Simulation summary

Calculations on Ta–Bi–La–O glass (16.9 at.% Ta, 12 at.% Bi, 4.3 at.% La and 66.8 at.% O) with r2SCAN with HSE06's shift (remark: a learned potential made the glass) yield a calculated E_g (Tauc) of 4.24 eV and a refractive index n at λ = 633 nm of 2.192.
With r2SCAN with HSE06's shift, we obtain for GeSbSe glass (atomic ratio Ge:Sb:Se = 11:29:60) (remark: a learned potential made the glass; this method failed a lab check: Tauc gap, between like materials) a calculated E_g (Tauc) of 1.34 eV.
Calculations on SnGeSe glass (atomic ratio Sn:Ge:Se = 5:20:75) with r2SCAN with HSE06's shift (remark: a learned potential made the glass; this method failed a lab check: Tauc gap, between like materials) yield a calculated E_g (Tauc) of 1.68 eV.
With r2SCAN with HSE06's shift, we obtain for La–Ta–Hf–Bi–O glass (18 at.% La, 6.8 at.% Ta, 6.1 at.% Hf, 5 at.% Bi and 64 at.% O) (remark: a learned potential made the glass) a calculated E_g (Tauc) of 4.13 eV and a refractive index n at λ = 633 nm of 2.132.
With r2SCAN with HSE06's shift, we obtain for B–Al–Zn–O glass (23.9 at.% B, 14.2 at.% Al, 2.4 at.% Zn and 59.5 at.% O) (remark: a learned potential made the glass) a calculated E_g (Tauc) of 6.54 eV and a refractive index n at λ = 633 nm of 1.577.
Calculations on Si–B–K–O glass (19.6 at.% Si, 11.8 at.% B, 7.8 at.% K and 60.8 at.% O) with r2SCAN with HSE06's shift (remark: a learned potential made the glass) yield a calculated E_g (Tauc) of 6.76 eV and a refractive index n at λ = 633 nm of 1.482.
Calculations on amorphous La54Nb36Ti10 oxide with r2SCAN with HSE06's shift (remark: a learned potential made the glass) yield a calculated E_g (Tauc) of 4.67 eV and a refractive index n at λ = 633 nm of 2.109.
Calculations on amorphous Si40Y36Al24 oxide with r2SCAN with HSE06's shift (remark: a learned potential made the glass) yield a calculated E_g (Tauc) of 6.32 eV and a refractive index n at λ = 633 nm of 1.727.
Calculations on amorphous Al56Y24Si20 oxide with r2SCAN with HSE06's shift (remark: a learned potential made the glass) yield a calculated E_g (Tauc) of 5.99 eV and a refractive index n at λ = 633 nm of 1.710.
With r2SCAN with HSE06's shift, we obtain for amorphous silicon-antimony-tellurium (18 at.% Si, 26 at.% Sb and 56 at.% Te) (remark: a learned potential made the glass; this method failed a lab check: Tauc gap, between like materials) a calculated E_g (Tauc) of 0.922 eV.
Calculations on amorphous Si56Sr28Ba16 oxynitride with 48% N with r2SCAN with HSE06's shift (remark: a learned potential made the glass) yield a calculated E_g (Tauc) of 4.00 eV and a refractive index n at λ = 633 nm of 1.851.
Calculations on Bi–Pb–Te–O glass (25 at.% Bi, 6.8 at.% Pb, 8 at.% Te and 60.2 at.% O) with r2SCAN with HSE06's shift (remark: a learned potential made the glass) yield a calculated E_g (Tauc) of 3.14 eV and a refractive index n at λ = 633 nm of 2.316.
Calculations on Si–B–O–N glass (22.4 at.% Si, 19 at.% B, 29.3 at.% O and 29.3 at.% N) with r2SCAN with HSE06's shift (remark: a learned potential made the glass) yield a calculated E_g (Tauc) of 5.20 eV and a refractive index n at λ = 633 nm of 1.715.
With r2SCAN with HSE06's shift, we obtain for Si–Zr–O–N glass (35.6 at.% Si, 1.9 at.% Zr, 37.5 at.% O and 25 at.% N) (remark: a learned potential made the glass) a calculated E_g (Tauc) of 4.31 eV and a refractive index n at λ = 633 nm of 1.716.
With r2SCAN with HSE06's shift, we obtain for amorphous Si70Al30 oxynitride with 26% N (remark: a learned potential made the glass) a calculated E_g (Tauc) of 5.65 eV and a refractive index n at λ = 633 nm of 1.675.
With r2SCAN with HSE06's shift, we obtain for Ta–Nb–Ti–Hf–O glass (9.4 at.% Ta, 9.1 at.% Nb, 8.5 at.% Ti, 3.3 at.% Hf and 69.7 at.% O) (remark: a learned potential made the glass) a calculated E_g (Tauc) of 4.22 eV and a refractive index n at λ = 633 nm of 2.171.
With r2SCAN with HSE06's shift, we obtain for Nb–La–Hf–O glass (12.3 at.% Nb, 12 at.% La, 9 at.% Hf and 66.7 at.% O) (remark: a learned potential made the glass) a calculated E_g (Tauc) of 4.48 eV and a refractive index n at λ = 633 nm of 2.114.
Calculations on Si–B–P–O glass (19.8 at.% Si, 11.4 at.% B, 3.5 at.% P and 65.3 at.% O) with r2SCAN with HSE06's shift (remark: a learned potential made the glass) yield a calculated E_g (Tauc) of 8.11 eV and a refractive index n at λ = 633 nm of 1.448.
Calculations on Si–K–B–Na–O glass (22.6 at.% Si, 12.6 at.% K, 3.3 at.% B, 3.3 at.% Na and 58.2 at.% O) with r2SCAN with HSE06's shift (remark: a learned potential made the glass) yield a calculated E_g (Tauc) of 5.82 eV and a refractive index n at λ = 633 nm of 1.465.
With r2SCAN with HSE06's shift, we obtain for Sn–Ge–In–O glass (20.9 at.% Sn, 10.1 at.% Ge, 2.7 at.% In and 66.2 at.% O) (remark: a learned potential made the glass) a calculated E_g (Tauc) of 2.50 eV and a refractive index n at λ = 633 nm of 2.005.
With r2SCAN with HSE06's shift, we obtain for La–Hf–Pb–O glass (19.2 at.% La, 13.5 at.% Hf, 5.8 at.% Pb and 61.5 at.% O) (remark: a learned potential made the glass) a calculated E_g (Tauc) of 3.71 eV and a refractive index n at λ = 633 nm of 2.115.
Calculations on Al–Si–B–O–N glass (16.7 at.% Al, 15 at.% Si, 11.1 at.% B, 28.6 at.% O and 28.6 at.% N) with r2SCAN with HSE06's shift (remark: a learned potential made the glass) yield a calculated E_g (Tauc) of 5.11 eV and a refractive index n at λ = 633 nm of 1.779.
With r2SCAN with HSE06's shift, we obtain for Ti–Bi–O glass (22.7 at.% Ti, 12.8 at.% Bi and 64.5 at.% O) (remark: a learned potential made the glass) a calculated E_g (Tauc) of 3.54 eV and a refractive index n at λ = 633 nm of 2.434.
With r2SCAN with HSE06's shift, we obtain for amorphous Si50Te50 (remark: a learned potential made the glass; this method failed a lab check: Tauc gap, between like materials) a calculated E_g (Tauc) of 1.00 eV.
With r2SCAN with HSE06's shift, we obtain for SnGeSe glass (atomic ratio Sn:Ge:Se = 9:5:86) (remark: a learned potential made the glass; this method failed a lab check: Tauc gap, between like materials) a calculated E_g (Tauc) of 1.39 eV.
With r2SCAN with HSE06's shift, we obtain for Zr–Bi–Al–O glass (17.9 at.% Zr, 16.8 at.% Bi, 1.8 at.% Al and 63.6 at.% O) (remark: a learned potential made the glass) a calculated E_g (Tauc) of 3.77 eV and a refractive index n at λ = 633 nm of 2.295.
With r2SCAN with HSE06's shift, we obtain for Si–Al–O glass (19.2 at.% Si, 17 at.% Al and 63.8 at.% O) (remark: a learned potential made the glass) a calculated E_g (Tauc) of 6.27 eV and a refractive index n at λ = 633 nm of 1.538.
Calculations on Si–Al–B–O glass (18.8 at.% Si, 11.2 at.% Al, 6.2 at.% B and 63.8 at.% O) with r2SCAN with HSE06's shift (remark: a learned potential made the glass) yield a calculated E_g (Tauc) of 6.73 eV and a refractive index n at λ = 633 nm of 1.507.
Calculations on Al–Si–Ti–O glass (26.4 at.% Al, 8.3 at.% Si, 3 at.% Ti and 62.3 at.% O) with r2SCAN with HSE06's shift (remark: a learned potential made the glass) yield a calculated E_g (Tauc) of 4.61 eV and a refractive index n at λ = 633 nm of 1.691.
With r2SCAN with HSE06's shift, we obtain for Si–B–Ca–O glass (25.2 at.% Si, 7.5 at.% B, 2.8 at.% Ca and 64.5 at.% O) (remark: a learned potential made the glass) a calculated E_g (Tauc) of 7.26 eV and a refractive index n at λ = 633 nm of 1.482.
With r2SCAN with HSE06's shift, we obtain for amorphous Al69Y31 oxide (remark: a learned potential made the glass) a calculated E_g (Tauc) of 5.73 eV and a refractive index n at λ = 633 nm of 1.781.
With r2SCAN with HSE06's shift, we obtain for Si–B–O glass (22.1 at.% Si, 13.5 at.% B and 64.4 at.% O) (remark: a learned potential made the glass) a calculated E_g (Tauc) of 8.31 eV and a refractive index n at λ = 633 nm of 1.464.